α-BeSO<sub>4</sub> | revPBE | computed bandgap: 6.9 eV
monoclinic RbBiGeS<sub>4</sub> (P2<sub>1</sub>/c), on the r2SCAN+rVV10 structure | DD-RSH-CAM with spin-orbit coupling | computed bandgap: 2.7 eV; vs measured: RbBiGeS4 (monoclinic): band gap 2.23 eV